With RPBE//rev-vdW-DF2, we obtain for the surface reaction N2O_ads → NO_ads + N_ads on Mo(110) with 8.9 × 10¹⁴ cm⁻² of preadsorbed Cl (1.12 nm² cell) (remark: the layer rearranges into a higher form than its reference, and a lower one may exist; the clean surface's value is doubtful) an energy of the transition state less that on the clean surface, both relative to the gas of 2.14 eV.

Calculations on the reaction Ru(acac)3* → Ru(CH3C(O)CHC(CH2)O)(acac)2* + H* on Ru(10-15) predosed with 10.6 B per nm² (1.69 nm² cell, acac: acetylacetonate) with optB88-vdW//rev-vdW-DF2 (remark: the same calculation in rev-vdW-DF2 missed its lab check on clean surfaces' barriers; the surface itself rearranges; the search may have missed a lower arrangement of the layer; it binds differently on the clean surface) yield an energy of the transition state less that on the clean surface, both relative to the gas of 2.41 eV.

With r2SCAN+rVV10//rev-vdW-DF2, we obtain for the reaction Ir(C2H4)2(acac)* → Ir(C2H4)2* + acac* on Ir(111) precovered with 23.0 B per nm² (1.61 nm² cell, acac: acetylacetonate) (remark: the same calculation in rev-vdW-DF2 missed its lab check on clean surfaces' barriers; the layer has a lower arrangement that the search missed; the barrier may be too high, as the path starts above the reactants' lowest state; the search may have missed a lower arrangement of the layer; the saddle is mainly another motion than the bond's breaking; the clean surface's value is doubtful) an energy of the transition state less that on the clean surface, both relative to the gas of 0.27 eV.

With RPBE//rev-vdW-DF2, we obtain for the reaction Rh(cod)(Cp)* → Rh(cod)* + (Cp)* on Rh(211) precovered with 7.9 NH per nm² (1.78 nm² cell, cod: 1,5-cyclooctadiene) (remark: it binds differently on the clean surface) an energy of the transition state less that on the clean surface, both relative to the gas of 3.78 eV.